- monoclinic HfZr$_2$Ni$_3$PdAs$_4$ [Pm]: DFT (r2SCAN) D(E$_F$) 0.14 per eV per atom
- trigonal K$_3$Zn$_2$CoF$_9$ [P$\bar{3}$m1]: r²SCAN+U E_above_hull 1 meV atom⁻¹, ρ$_{calc}$ 3.97 g/cm³